DFT results

We ran DFT (r2SCAN) on a Mg atom occupying a Zn lattice site (Mg_Zn) in ZnGaInO4 (space group #10) (ordered cation distribution, stable (not metastable) configuration for each charge state) (remark: not checked against measurements) and found that its relaxation volume (charge 0) is -0.5 Å³, its slope of the formation energy with tensile biaxial strain in the (001) plane (charge 0) is -10 meV/% and its slope of the formation energy with tensile strain under uniaxial stress along [100] (charge 0) is -6 meV/%. When the reaction Mo((CH3)3CN)2(N(CH3)2)2* → Mo((CH3)3CN)(N(CH3)2)2* + (CH3)3CN* on Mo(111) is calculated with harmonic transition-state theory on RPBE//rev-vdW-DF2, the log10 of the forward rate constant in s⁻¹ (200 °C) is 12.3, the log10 of the forward rate constant in s⁻¹ (300 °C) is 12.4, the log10 of the forward rate constant in s⁻¹ (400 °C) is 12.5, the log10 of the backward rate constant in s⁻¹ (300 °C, per site at unit coverages) is -12.4 and the log10 of the reaction probability per collision from the gas (300 °C) is -8.6. We ran DFT (PBEsol) on YPtP (space group P-6m2) (r2SCAN structure) and found that its product ρλ of resistivity and mean free path (constant mean free path, along a) is 18.2 ×10⁻¹⁶ Ω m², its product ρλ of resistivity and mean free path (constant mean free path, along c) is 15.2 ×10⁻¹⁶ Ω m² and its product ρλ of resistivity and mean free path (constant mean free path, from the conductivity's mean over directions) is 17.0 ×10⁻¹⁶ Ω m². We ran vdW-DF2 on AlBr3 adsorbed on bare Cu(111) (coverage 1.14 per nm², intact) and found that its shortest bond from adsorbate Al to surface Cu is 2.69 Å. When I adatom on Al-terminated Al3Ta(110) is calculated with optB88-vdW//rev-vdW-DF2 (remark: the same calculation in rev-vdW-DF2 missed its lab check on binding energies), the harmonic free energy of adsorption at 10 Pa (200 °C) is -1.93 eV, the harmonic free energy of adsorption at 10 Pa (300 °C) is -1.73 eV and the harmonic free energy of adsorption at 10 Pa (400 °C) is -1.53 eV. We ran r2SCAN+rVV10 on polar Pca2₁ ZrO2 containing Co on 9.38% of cation sites together with compensating O-site vacancies on 4.69% of O sites (fully relaxed, single Zr29Co3O61 SQS) and found that its density is 5.838 g/cm³ and its effective polar phonon frequency is 304 cm-1. We ran r2SCAN on r2SCAN+rVV10 geometries on the adsorbed product of the step O-H* + SiH(NMe2)3 → O-SiH(NMe2)2* + HNMe2 on α-cristobalite SiO2(101) surface with 4.9 single silanol groups per nm² (0.61 nm⁻² coverage) (remark: the product may have lower forms) and found that its shift of the vacuum level by the adsorbate (relative to the adsorbate-free surface) is -0.60 eV. We ran PBEsol ΔSCF on HSE06 geometries on a Zr atom (bonded to 6 O at 2.03 to 2.29 Å and 1 H at 2.15 Å; bonded to the added H; 1.1 Å into the orthorhombic Hf0.5Zr0.5O2 from the interface) at interstitial H (charge -1; 0.4 Å into the amorphous SiO2 from the interface) in a stack of interface model of orthorhombic Hf0.5Zr0.5O2(100) on a-SiO2 (remark: atoms' shifts narrowly missed their lab check; one small model of the interface; the alloy is an ordered stand-in) and found that its core-level Zr 3d binding-energy shift (relative to the mean line inside the orthorhombic Hf0.5Zr0.5O2 without the defect) is -0.22 eV, its initial-state part of the Zr 3d shift (relative to the mean line inside the orthorhombic Hf0.5Zr0.5O2 without the defect) is -0.32 eV and its final-state (screening) part of the Zr 3d shift (relative to the mean line inside the orthorhombic Hf0.5Zr0.5O2 without the defect) is 0.10 eV. We ran rev-vdW-DF2 on an ordered monolayer of the phosphonic acid C18H39O3P (R-PO(OH)2 → RPO3H* + H*, R = octadecyl, H* on a surface anion) on bare anatase TiO2(101) (remark: not checked against measurements; a small difference, which magnifies errors) and found that its reaction energy per added molecule (on going from 2.58 to 3.45 per nm², negative if favourable) is -3.4 eV. We ran ωB97X-D3(BJ) on gaseous MoO2Cl(NH2)⁻ (doublet, anion of: amidochlorodioxomolybdenum) (remark: a structure keeps a stray imaginary mode) and found that its Hirshfeld charge on the Mo atom is 0.66 e, its Hirshfeld charge on each O atom is -0.49 e, its Hirshfeld charge on the Cl atom is -0.39 e, its Hirshfeld charge on the amido ligand is -0.29 e, its Hirshfeld spin population on the Mo atom is 0.81 and its Hirshfeld spin population on each O atom is 0.04. We ran HSE06 on r2SCAN geometries on an O atom (bonded to 1 In, 1 Ga and 2 Zn at 1.87 to 2.33 Å) in a-In–Ga–Zn–O with cation ratio In:Ga:Zn = 2:2:1 (quenched structure 6, no defects) (remark: such values missed their lab check; a learned potential made the glass) and found that its quadrupole coupling C_Q of ¹⁷O is 4.25 MHz. We ran r2SCAN+rVV10 on the reaction H* + H* → H2(g) (recombinative desorption) at two neighbouring top atoms (Ga-H and Ga-H) on H-covered GaN(0001), strained by +1.5% in its plane (3/4 ML H, 1.08 nm² supercell) and found that its H-H distance at the transition state (a bond that the reaction forms) is 0.77 Å, its Ga-H distance at the transition state (a bond that the reaction breaks, shorter of two) is 2.47 Å, its Ga-H distance at the transition state (a bond that the reaction breaks, longer of two) is 2.48 Å and its lower bound on the transition state's imaginary frequency is 356 cm-1. We ran DFT (r2SCAN) on cleavage on the (211) plane of BaF2 (space group Fm-3m) (fluorite-type structure, cut between atomic planes 1.26 Å apart, with Ba and F outermost on both sides) (remark: not checked against measurements) and found that its relaxed work of separation (both faces together, in the 1×1 cell) is 1.072 J/m², its rigid work of separation (both faces together, unrelaxed) is 1.935 J/m², its peak traction (in rigid separation) is 9.26 GPa, its opening at the peak traction is 0.67 Å and its rigid work of separation per broken bond is 0.35 eV. We ran PBEsol + Boltzmann transport on Al-terminated C2/m CuAl(001) under a thin melt-quenched SiO2 layer (layer of 39 atoms per nm², mean of 2 samples, cut with its top layer 0.22 Å above the next (Al) layer, termination variant 1, 146 Å² surface cell, cell with β = 125°) (remark: the same calculation in r2SCAN missed its lab check on pure metals; a learned potential made the layer; the bare face reconstructs in this cell) and found that its diffuseness 1 - p of electron scattering (share of drift momentum lost, 0 if specular) is 0.819, its added resistivity times thickness per surface of a thick film (averaged over current directions) is 18.99 μΩ cm nm, its added resistivity times thickness per surface of a thick film (current along [010]) is 15.45 μΩ cm nm and its added resistivity times thickness per surface of a thick film (current along [100]) is 22.53 μΩ cm nm. When the reaction O-H* + HfCl4 → O-HfCl3* + HCl (first ligand exchange) on AlN (10-10) surface, OH:Al = 1:1 and H:N = 1:1 in the top layer, OH on Al and H on N (slab model with a 0.93 nm² lateral cell) is calculated with HSE06-D3(BJ)//r2SCAN+rVV10 (remark: r2SCAN+rVV10 missed its lab check on barriers; a lower path may exist; other bonds change too), the overall barrier (largest rise from any state to a later one, desorption included) is 1.30 eV. When the dissociation step *CCHCHCC → *CHCHCC + *C on the (110) facet of CoAl terminated by both Al and Co is calculated with RPBE//rev-vdW-DF2, the activation barrier from the adsorbed reactant is 1.89 eV. We ran DD-RSH-CAM on interstitial Ag in bixbyite In2O3 (space group Ia-3) (remark: a lower state may be missing; a further charge may be stable; this method missed its lab check) and found that its lowest stable charge is 0.00 e. We ran RPBE on rescaled r2SCAN geometries on a free-standing 0.62 nm thick (100) film of Ag (space group Fm-3m) (3 atomic layers, 300 K, current along [011]) (remark: not checked against measurements) and found that its ballistic conductance per width is 7.22 G₀/nm, its ballistic conductance per cross-sectional area is 0.886 ×10¹⁵ S/m², its ratio to the bulk's ballistic conductance per area is 1.02 and its ratio to the bulk's conductivity (at the same constant relaxation time) is 0.932. We ran hybrid DFT (HSE06) on C on O's site next to interstitial H in HfZrO4 (space group Pc) (polar orthorhombic phase, Hf and Zr in alternate (001) planes, charge 0, spin 1/2, on the O site with 2 Hf and 1 Zr at a mean 2.11 Å, about C1 symmetry, nucleus: O with 2 Hf at 2.05 to 2.16 Å and 1 Zr at 2.15 Å, 2.83 Å from the atom with the most spin) (remark: this charge is never the stable one) and found that its isotropic ¹⁷O hyperfine coupling a is -5.28 MHz, its axial ¹⁷O hyperfine coupling b (A∥ = a + 2b) is -3.20 MHz, its quadrupole coupling eQVzz/h of ¹⁷O is 1.68 MHz, its field-gradient asymmetry η is 0.32, its net spin on the atom (in its Voronoi cell) is 0.021 electrons and its net s spin on the atom (in its PAW sphere) is 0.001 electrons. We ran ωB97M-V//ωB97X-D3(BJ) on the unimolecular dissociation pathway Sb(CF3)2⁻ → CF3⁻ + Sb(CF3) in vacuum (remark: not checked against measurements) and found that its dissociation energy at 0 K is 2.89 eV. We ran PBEsol + Landauer transport on Cl substituting for Sc at the Σ3 (112)[1-10] symmetric tilt grain boundary in L12 Al3Sc (areal solute density 1.22 atoms/nm²) (remark: the same calculation in r2SCAN missed its lab check on pure metals' clean boundaries; may not be converged) and found that its specific resistance added to the clean boundary's is 0.14 fΩ m², its specific resistance is 1.88 fΩ m², its mean electron reflection probability is 51.4 % and its Landauer conductance per area is 0.2741 ×10¹⁵ S/m². We ran ωB97M-V//ωB97X-D3(BJ) on SnCl⁻ formation through loss of neutral NH2 in DEA to gaseous SnCl(NH2) (remark: not checked against measurements) and found that its thermochemical threshold energy at 0 K is 1.94 eV. When gaseous Al(CF3)3 (name: tris(trifluoromethyl)aluminium) is calculated with binary-encounter-Bethe (BEB) theory on Hartree-Fock orbitals with an ωB97M-V threshold (remark: not checked against measurements), the peak total electron-impact ionization cross section is 14.4 Å² and the electron energy at the peak of the ionization cross section is 120 eV. We ran ωB97M-V//ωB97X-D3(BJ) on the gas-phase dissociative electron attachment e⁻ + iPr → C3H6 + H⁻ (parent molecule: isopropyl radical) (remark: not checked against measurements) and found that its thermochemical threshold energy at 0 K is 0.78 eV.